When Mg$_{2}$HfO$_{4}$ [P4$_{1}$22, #91] is calculated with HSE06, the magnetization M is 0.0 μB per atom.
We ran r2SCAN on AgB3O5 [Pna21] and found that its magnetization M is 0.0 μB per atom.
We ran r2SCAN+rVV10 on LiAl$_{5}$ [P6/mmm, #191] and found that its magnetization M is 0.0 μB per atom.
When SrSiN2 [P21/c] is calculated with r2SCAN, the magnetization M is 0.0 μB per atom.
We ran PBEsol on Sc5Bi4Te [I4/m] and found that its magnetization M is 0.0 μB per atom.
When Na$_{2}$AgP [Cmcm, #63] is calculated with r2SCAN+rVV10, the magnetization M is 0.0 μB per atom.
When Ba$_{3}$ScSb$_{3}$ [R3c, #161] is calculated with r2SCAN+rVV10, the magnetization M is 0.0 μB per atom.
We ran r2SCAN+rVV10 on Ca$_{3}$CuSi$_{2}$ [Pnma, #62] and found that its magnetization M is 0.0 μB per atom.